a-InGaZnO (In:Ga:Zn = 2:1:1), In atom (bonded to 5 O; to 6 O without the defect; 3.98 Å from the defect) at an O vacancy holding two H (charge 0; as two H on metals; the missing O was bonded to 3 In and 1 Zn; nearest metals In at 2.0 Å, In at 2.2 Å, In at 2.3 Å, Zn at 3.1 Å and Ga at 3.6 Å) by DFT-r2SCAN (remark: such values missed their lab check, which had only other elements; a learned potential made the glass) => ¹¹⁵In nuclear quadrupole coupling constant (C_Q) 417 MHz, EFG asymmetry parameter η 0.06